Computed values

Task: estimate the SevenNet-0 (machine-learned potential) result for HfZr2Rh3 in No. 71.
Answer: average volume per atom 18.4 Å³ per atom